Simulation summary

We ran r²SCAN on FeNi6Sb (P4/mmm) and found that its shear modulus μ is 86.5 GPa, its E is 226 GPa, its Poisson coefficient is 0.30, its density is 9.35 g/cc, its bulk modulus B is 193 GPa and its A^U is 0.24.
When SrCa5Ga6 (#65) is calculated with r²SCAN, the absorptive part of the interband relative permittivity at 0.5 eV is 56, the absorptive part of the interband relative permittivity at 0.75 eV is 26, the absorptive part of the interband relative permittivity at 1 eV is 17, the absorptive part of the interband relative permittivity at 1.25 eV is 19, the absorptive part of the interband relative permittivity at 1.5 eV is 19 and the absorptive part of the interband relative permittivity at 2 eV is 10.
When La3Ir4Al7 (#12) is calculated with r²SCAN, the number of 5d electrons per lanthanum atom in filled states is 2.3, the normalized first moment of the occupied La 5d projected density of states about EF is -2.81 eV, the number of 4f electrons per lanthanum atom in filled states is 0.2, the normalized first moment of the occupied La 4f projected density of states about EF is -1.91 eV, the number of 5d electrons per iridium atom in filled states is 8.1 and the normalized first moment of the occupied Ir 5d projected density of states about EF is -2.76 eV.
When CaTiSb3 (#57) is calculated with r2SCAN+rVV10, the average volume per atom is 25.7 Å3/atom.
We ran r2SCAN+U on NiSc2TiO6 (R3) and found that its E above hull is 24 meV/atom and its density is 4.47 g/cc.
We ran r2SCAN+rVV10 on In2ZrS3 (#11) and found that its electron effective mass along b is 0.30 m_e, its electron mass 7° off the c-axis is 1.6 m_e and its CB effective mass me* at 7° from the a* direction is 3.1 m_e.
When Ti5TaIn2 (#139) is calculated with r²SCAN, the average volume per atom is 18.3 Å3/atom.
When Ag2MgSnS4 (#111) is calculated with r²SCAN, the shear modulus μ is 15.3 GPa, the E is 42.2 GPa, the Poisson coefficient is 0.38, the density is 4.24 g/cc, the bulk modulus B is 57.2 GPa and the A^U is 1.1.
We ran r2SCAN+SOC on MgMn2Au4Al (P4/mmm) and found that its μ_orb of Au (spins ∥ c) is 0.012 Bohr magnetons and its orbital moment μL of Au for spins parallel to the a axis is 0.013 Bohr magnetons.
When Hf2Ir5Ge (#55) is calculated with r²SCAN, the maximum ρλ over the transport axes is 52.8 ×10⁻¹⁶ Ω m².
We ran r2SCAN+rVV10 on SrGdCuSe3 (#62) and found that its magnetic moment per atom is 0.00 Bohr magnetons per atom.
We ran r²SCAN on BaSr5Mg6 (#65) and found that its width of the photon-energy range with hyperbolic dispersion is 0.00 eV and its average imaginary part of the interband relative permittivity (800–2500 nm) is 20.